First-principles data

amorphous HfO$_{2}$ with 6.7×10¹⁴ OH/cm², tetrakis(dimethylamido)hafnium adsorbed on a full inhibitor layer of CF3COOH (bound by CF3COOH + OH* → C2O2F3* + H2O; 4.2 per nm²), simulation cell cross-section 1.19 nm²
functional: optB88-vdW//r2SCAN+rVV10
remark: not checked against measurements; one patch of a glass that a learned potential made
energy of molecular adsorption, with negative values meaning bound: -1.01 eV